DFT results

[HSE06 hybrid DFT] NiAgCu₅ intermetallic (I4mm), neutral Cu vacancy (site 4 of 5), 35-atom simulation cell: near-Fermi-level density of states (DOS, window half-width ≈ 0.4 eV) = 0.298 states/eV per atom
[HSE06 hybrid DFT] strontium tantalum oxide (Sr₂TaO₄) (I4/mmm), neutral O vacancy (next to 2 Ta), 35-atom simulation cell: near-Fermi-level density of states (DOS, window half-width ≈ 0.4 eV) = 0.118 states/eV per atom
[HISS] TiNb₃CN₃ (Pm3̄m), neutral C vacancy, 32-atom simulation cell: near-Fermi-level density of states (DOS, window half-width ≈ 0.4 eV) = 0.341 states/eV per atom
[DFT-LDA] zirconium carbide (Zr₆C₅) (C2/m): near-Fermi-level density of states (DOS, window half-width ≈ 0.4 eV) = 0.303 states/eV per atom